With PBE+D3, we obtain for a (11-20)-oriented surface of wurtzite indium nitride (P63mc, No. 186) (9.0 Å thick layer) (remark: doubtful: it includes the strain energy of another functional's geometry) a γ_surf of 1.49 J/m2.
With Tersoff (force field), we obtain for CSi2 (P-3m1, No. 164) a volume per atom of 12.8 A^3/atom.
Calculations on a (11-20)-oriented surface of CdBeSSe (R3m, No. 160) (7.7 Å thick layer) with PBE0@PBE yield a calculated band gap of 3.97 eV.
With DFT (PBEsol), we obtain for the neutral point defect Va_Si (site 1 of 5) in Sn4Ge3Si5 (Cm, No. 8) (calculated in a cell of 36 atoms) an average nearest-neighbor outward relaxation at the defect site of -0.420 Å and a maximum displacement of a host atom from its unrelaxed position of 0.577 Å.
Calculations on a thin film exposing the (11-20) face of Bi2Mg2Ca (roughly 10 Å in thickness, outermost Bi sites occupied by N) with DFT (PBE) yield a work function Φ of 2.75 eV.
With PW91, we obtain for a (001)-oriented surface of chlorargyrite (silver chloride) (10.9 Å thick layer) (remark: doubtful: it includes the strain energy of another functional's geometry) a γ_surf of 0.11 J/m2.
With GLLB-SC, we obtain for a 2D sheet of boron nitride (P-6m2, No. 187) (thickness of 4 layers) a harmonic average of the effective mass of holes over crystal directions of 1.233 m_e.
With DFT (PBEsol), we obtain for a (010)-oriented surface of iron(III) niobate (Cmmm, No. 65) (13.4 Å thick layer) (remark: not the ground state) a γ_surf of 0.29 J/m2.
Calculations on a 2D sheet of TaHfTe4 (P2/m, No. 10) (thickness of 2 layers) with DFT-LDA yield a calculated band gap of 0.00 eV.
Calculations on the (11-20) surface of MgZnTe2 (P3m1) (8.8 Å film) with HSE06@PBE yield a VBM depth below vacuum of 6.08 eV.
Calculations on the point defect Zr_Cr in rock-salt chromium nitride (sublattice concentration 1/16) with DFT (PBEsol) (remark: not the ground state) yield an average DOS within approximately ±0.4 eV of the Fermi level of 0.914 states/eV per atom, a spin polarization around the Fermi energy of 51.64 %, a net μ_spin per cell of 30.91 μB and a largest atomic spin magnetic moment of 1.784 μB.
Calculations on AlNi4CoSi4 (Cmmm, No. 65) with MACE-MPA-0 (machine-learned potential) yield a highest Γ-point phonon frequency of the simulation cell of 373.8 cm^-1.